At the DFT (LDA) level, PbZnAg2Te4 (I-4) shows a bulk modulus of 49 GPa.